monoclinic HfTiAg2 [P21/m], superlattice with a 2 + 2 repeat | GGA-PBEsol | theoretical Eg: 0.00 eV
monoclinic YScC3N6 [Cm], superlattice with a 1 + 1 repeat | HSE | E_onset (α = 10 μm⁻¹): 4.288 eV | R(589 nm): 14.52 % | RI at 589 nm: 2.231 | 589 nm extinction coefficient: 0.000 | RI at 193 nm: 2.188 | 193 nm extinction coefficient: 1.291
orthorhombic Re2S2TeSe [Imm2], superlattice with a 1 + 1 repeat | r²SCAN | heat of formation: -0.49 eV/atom
rhombohedral NaLiTa2O6 [R3], superlattice with a 1 + 1 repeat | SCAN | electron effective mass: 1.09 m_0